Computed values

Crystal, Symmetry, Case, Theory, Remark, Planar fault energy [mJ/m²]
cubic Ru, No. 225, intrinsic stacking fault (ISF) on (111), PBEsol on r²SCAN geometries, -, -586
cubic PtCu3, No. 221, "antiphase boundary with (001) as its boundary plane, R = 1/2[110]", LDA on r²SCAN geometries, the same calculation in r2SCAN missed its lab check, -10.1
cubic AuCu3, No. 221, "(111) superlattice intrinsic stacking fault, R = 1/3[-1-12], strain along the fault normal ε = −3%, incl. work against the constant normal stress", PBEsol on r²SCAN geometries, the same calculation in r2SCAN missed its lab check, 86.1
hexagonal BeO, No. 186, "I2 stacking fault on (0001), compressed by 3% perpendicular to the plane, with the work term for that constant stress included", r2SCAN, not checked against measurements, 99.7
Ge, Fd-3m, "coherent twin boundary on (111), with 2×10²⁰ free electrons per cm³", LDA on r²SCAN geometries, not checked against measurements, 31.9
hexagonal SiC, No. 186, "single Shockley fault with Zhdanov notation (3,1) on (0001), 4H structure, Zhdanov numbers read going to the Si-terminated face, +3% strain perpendicular to the plane (tension positive), mechanical work at that constant stress taken into account", LDA on r²SCAN geometries, not checked against measurements, 15.6
IrAl, Pm-3m, "antiphase boundary on (110), with a shift of 1/2[1-11], after sliding sideways from the ideal structure", LDA on r²SCAN geometries, the same calculation in r2SCAN missed its lab check, 518
cubic AlRh, No. 221, "antiphase boundary with (110) as its boundary plane, nominal translation 1/2[1-11], laterally offset from the ideal structure, under equibiaxial in-plane tensile strain of 2%", RPBE on r²SCAN geometries, the same calculation in r2SCAN missed its lab check, 632